DFT results

Within hybrid DFT (HSE06), KNaO2 (P6_3/mmc, no. 194) is found to have a calculated band-gap energy of 3.57 eV.